## cubic diamond (C), (1 1 1) surface, hydrogen-terminated film, 8.2 Å thick
SCAN results
calculated minimum direct band gap: 3.312 eV
experimental value: bulk C (diamond, Fd-3m): smallest direct gap 7.3 eV

## intermetallic EuPd3 in Pm-3m, (1 1 1) surface, 7.1-Å-thick slab
GGA-PBEsol results
calculated Eg: 0.00 eV

## Al5GaAs3Sb3 in Pm
HSE results
unit-cell parameter a: 7.259 Å
b-axis lattice constant: 4.188 Å
length of lattice vector c: 10.24 Å

## zirconium niobium antimonide (ZrNbSb) in Pnma, point defect V_Zr (q = 0), 24-atom supercell, referenced to the pure elements
SevenNet-0 (machine-learned potential) results
energy of formation: 1.72 eV

## Mg3HgZn4Te8 in P3m1, neutral Zn-on-Mg antisite (site 2 of 3), 48-atom cell
r²SCAN results
calculated widest band gap in the vicinity of the Fermi level: 1.036 eV
calculated energy gap between occupied and unoccupied states: 1.036 eV

## intermetallic CrNi5Zn4 in P4/mmm, (1 1 0) surface, 3.6-Å-thick slab
GGA-PBEsol results
vacuum work function: 4.64 eV

## Pb4Sr4Si3Ge in Pm
r²SCAN results
density ρ: 6.373 g cm⁻³
nearest-neighbor distance averaged over all atoms: 3.047 Å
unit-cell parameter a: 7.640 Å
b-axis lattice constant: 4.609 Å
length of lattice vector c: 9.888 Å
∠(a, c) of the conventional cell: 90.19 °

## Rh4Cu in I4/m
MACE-MPA-0 (machine-learned potential) results
VRH shear modulus G: 104.3 GPa
Hill-averaged Young's modulus: 272.8 GPa
elastic stiffness coefficient c11: 351.6 GPa
elastic stiffness coefficient c12: 171.9 GPa
elastic stiffness coefficient c13: 188.2 GPa
elastic stiffness coefficient c33: 326.8 GPa

## LuSi2NbO8 in I-4
TASK results
calculated widest band gap in the vicinity of the Fermi level: 3.515 eV
calculated energy gap between occupied and unoccupied states: 3.515 eV

## GaAl2PAs2 in Immm, (001) surface, 5.7 Å film
v2-sregTM results
vacuum work function: 4.80 eV

## Ga2AsBi in I-42d, (110) surface, 19.1 Å film
HSE12s+SOC results
calculated minimum direct band gap: 0.448 eV

## intermetallic Ba2SnBi2 in Immm
r²SCAN results
E_form: -0.85 eV per atom

## scandium bismuth oxide (ScBiO4) in P2/c, (0 0 1) surface, 5.3-Å-thick slab
HSE results
calculated minimum direct band gap: 2.401 eV

## intermetallic Sr2PdAu5Ga2 in P4mm
MACE-MPA-0 (machine-learned potential) results
remark: doubtful: the cell and its end members may not have kept one structure
ΔH_mix relative to SrAu3Ga (P4/nmm) and SrPd3Ga (P4/nmm): -2.727 meV/atom

## intermetallic Co2In3AgCu4 in Amm2
TM results
remark: doubtful: it includes the strain energy of another functional's geometry
E_form: 0.15 eV per atom

## Cs2CeBr6 in P-3m1
SOGGA results
E_form: -1.85 eV per atom